With PET-MAD-S 1.6 (machine-learned potential), we obtain for Zn2MgO3 in P3m1 (biaxially strained by +1.5% in the (0001) plane) a lowest q = 0 optical phonon frequency ν_opt (minus sign if imaginary) of 84.64 1/cm. With rigid-ion Morse (force field), we obtain for Ge2Si3O10 in C2 a V/N of 23.8 A^3/atom. Calculations on SiCO4 in P2 (biaxially strained by +1.5% in the (001) plane) with GGA-PBEsol yield a lowest q = 0 optical phonon frequency ν_opt (minus sign if imaginary) of 92.36 1/cm. Calculations on SnCsClI2 in Pmmm (uniaxial strain ∥ [010]: -1%) with HSE yield a calculated bandgap of 2.34 eV.